Calculated properties

Compound	Symmetry	Case	Method	Remark	Result	measured
Li3N	P6/mmm	(11-20) surface, 12.6 Å film	PBE+D3	doubtful: it includes the strain energy of another functional's geometry	specific surface energy 1.15 J/m2	-
ordered Hf$_{0.5}$Zr$_{0.5}$N	P$\bar{3}$m1	neutral Hf vacancy (VHf) (site 1 of 2), 36-atom simulation cell, with respect to the elemental phases	DFT-PBEsol	doubtful	formation energy 2.95 eV	-
HfTi$_2$NbN$_4$	P3m1	Ti-site Bi (BiTi) (site 1 of 2), 1 in every 8 substituted	DFT-r2SCAN	-	DOS near E$_F$ (about ±0.4 eV) 0.394 states/eV per atom	-
(11$\bar{2}$0) ordered Sc$_{0.5}$In$_{0.5}$N surface	R$\bar{3}$m	thickness t = 8.2 Å	PET-OMAD-S (machine-learned potential)	-	specific surface energy 2.17 J/m2	-
Ga2AlPAs2	I-4m2	neutral Al vacancy, 30-atom cell	DFT-PBEsol	-	calculated width of the largest electronic gap close to E$_F$ 1.023 eV; calculated ε(lowest unoccupied) − ε(highest occupied) 0.000 eV	-
K2BrI	P4/mmm	(110) surface, 14.8 Å film	PBE+rVV10L	-	IP 5.26 eV	-
(0 1 0) HfTaSi surface	Ima2	thickness t = 9.5 Å	DFT-PBEsol	-	work function 3.52 eV	-
Bi3SbTe6	-	sheet	HSE03	-	calculated width of the largest electronic gap close to E$_F$ 1.163 eV; calculated ε(lowest unoccupied) − ε(highest occupied) 1.163 eV	-
BaSrTi2O6	Fm-3m	-	DFT-r2SCAN	doubtful: the cell and its end members may not have kept one structure	ΔH$_{mix}$ relative to SrTiO$_3$ (I4/mcm) and BaTiO$_3$ (I4/mcm) 7.845 meV atom⁻¹	-
HfTiO4	P2/c	(001) surface, 10.2 Å film	PBEsol0	-	CBM depth below vacuum 3.12 eV	-
2H-molybdenum(IV) telluride	-	-	rev-vdW-DF2	-	hole eff. mass (directional harmonic avg.) 1.452 m0	-
ordered Hf$_{0.5}$Ti$_{0.5}$Si$_2$	P2/c	-	DFT-PBE	-	a 6.087 angstrom; b lattice parameter 4.936 angstrom; c 6.087 angstrom	-
ZrO$_2$ (zirconium oxide)	P4$_2$/nmc	O-site F (FO), 1 in every 16 substituted	AM05	doubtful: it includes the strain energy of another functional's geometry	substitution energy 1.61 eV	-
MnCoSi	Pnma	-	DFT-PBEsol	-	net spin moment 1.10 Bohr magnetons per atom	-
Ta$_2$Nb$_4$O$_{15}$	Cm	-	MACE-MPA-0 (machine-learned potential)	-	G$_{VRH}$ 30.84 GPa; isotropic Young's modulus in the Voigt–Reuss–Hill (VRH) scheme 83.76 GPa; highest Γ-point phonon frequency of the simulation cell 871.6 1/cm; ΔH$_{mix}$ relative to Ta$_2$O$_5$ (Cm) and Nb$_2$O$_5$ (Cm) -6.237 meV atom⁻¹; Poisson's ratio (Hill) 0.358; polycrystalline P-wave velocity 4.930 km/s	-
(10$\bar{1}$0) ordered ScIn$_{0.5}$Ga$_{0.5}$O$_3$ surface	P$\bar{3}$m1	thickness t = 5.8 Å	DFT-PBEsol	-	calculated minimum direct band gap 1.810 eV	-
Pd$_5$TlAs	P4/mmm	neutral Tl on the Pd site (TlPd) (12-fold site), 28-atom supercell	DFT-PBEsol	-	DOS near E$_F$ (about ±0.4 eV) 0.299 states/eV per atom	-
(1 0 0) GaAl$_5$ surface	C2/m	thickness t = 18.1 Å	DFT-PBE	-	DOS near E$_F$ (about ±0.2 eV) 0.436 states/eV per atom	-
(1 0 0) Ti$_2$NiSn surface	Ama2	thickness t = 6.8 Å	DFT-PBEsol	doubtful: it includes the strain energy of another functional's geometry	specific surface energy 1.51 J/m2	-
(1 1 0) CaGa$_2$C$_2$ surface	P2/m	thickness t = 5.1 Å	DFT-PBEsol	doubtful: it includes the strain energy of another functional's geometry	specific surface energy 0.38 J/m2	-
CdS (cadmium(II) sulfide)	P6$_3$mc	S-site I (IS) (site 2 of 4), 1 in every 24 substituted	DFT-r2SCAN	doubtful: it includes the strain energy of another functional's geometry	substitution energy 1.45 eV	-
ordered TiSi$_{0.5}$Ge$_{0.5}$	Pmmm	Si-site Ga (GaSi), 1 in every 8 substituted	DFT-PBEsol	-	substitution energy 0.23 eV	-
(11$\bar{2}$0) ordered Al$_{0.5}$In$_{0.5}$N surface	R$\bar{3}$m	thickness t = 9.2 Å	DFT-r2SCAN	doubtful: so small a gap may close between the k-points	calculated E$_g$ 0.08 eV	Al0.5In0.5N (alloy, wurtzite, P63mc): optical gap = 2.56 eV (film, sputtered on sapphire, degenerate n-type 10^20-10^21 cm-3, Burstein-Moss shifted)
(0 0 1) fcc titanium surface	-	thickness t = 10.1 Å	revPBE	-	DOS near E$_F$ (about ±0.2 eV) 2.015 states/eV per atom	-
MnP-type iron(III) phosphide	-	neutral Fe vacancy (VFe), supercell size: 32 atoms, chemical potential limit: Fe-rich	MACE-MPA-0 (machine-learned potential)	-	formation energy 1.66 eV	-
Co2ZrSi2	I4/mmm	(100) surface, 3.7 Å film	WC	-	work function 4.42 eV	-
ordered In$_{0.5}$Ga$_{0.5}$P$_{0.5}$Sb$_{0.5}$	P3m1	Ga-site Sn (SnGa), at a (0001) biaxial strain of +2% (ordered structure's axes), site fraction 1/9	DFT-PBE	-	DOS near E$_F$ (about ±0.4 eV) 0.207 states/eV per atom	-
Co$_2$Ni$_3$Si$_{10}$	Immm	-	DFT-r2SCAN	-	enthalpy of formation -0.42 eV/atom	-
SrHfSb6	P4/mmm	-	PET-OMat-S (machine-learned potential)	-	single-crystal elastic constant C11 66.94 GPa; single-crystal elastic constant C12 54.67 GPa; single-crystal elastic constant C13 45.25 GPa; single-crystal elastic constant C33 70.56 GPa; single-crystal elastic constant C44 12.90 GPa; highest Γ-point phonon frequency of the simulation cell 114.6 1/cm	-
scheelite zirconium orthogermanate	-	-	PBEsol0	-	calculated width of the largest electronic gap close to E$_F$ 6.500 eV; calculated ε(lowest unoccupied) − ε(highest occupied) 6.500 eV	-
fcc ruthenium metal	-	neutral interstitial C (C$_{\mathrm{i}}$), 27-atom supercell	DFT-PBE	-	largest atomic shift in the host crystal 0.101 angstrom	-
PbSi$_2$Ge$_3$	Pmn2$_1$	-	PET-OMAD-S (machine-learned potential)	-	Debye temperature from elastic constants 272.6 K	-